Crystal & Space group & System & Functional & Result \\
\hline
Zr2Hf6N(111) & Fm-3m, cubic & thickness t = 10.3 Å & r2SCAN+SOC & WF 4.54 eV \\
Bi3Pd2Sr2(100) & C2/m, monoclinic & thickness t = 15.9 Å & GGA-PBEsol & surface energy 0.51 J m⁻² \\
Zn4Ag8La & C2/m, monoclinic & neutral C interstitial, supercell size: 26 atoms & r²SCAN & DOS within ~0.4 eV of E_F 0.342 states/eV per atom \\
Zn6TaTi2(10-10) & P6/mmm, hexagonal & thickness t = 18.9 Å & GGA-PBEsol & surface energy 1.80 J m⁻² \\